At the r2SCAN level, Y4RuBi [C2/c] shows a modulus of rigidity of 16.2 GPa, an E of 43.8 GPa, a Poisson's ratio ν of 0.35, a crystal density of 6.42 g/cm³, a K of 47.0 GPa and a universal anisotropy index A^U of 4.9.
According to r2SCAN, rhombohedral Sc₄Ru₂Cu intermetallic [R3̄m, #166] has a modulus of rigidity of 33.0 GPa, an E of 89.8 GPa, a Poisson's ratio ν of 0.36, a crystal density of 5.75 g/cm³, a K of 108 GPa and a universal anisotropy index A^U of 0.75.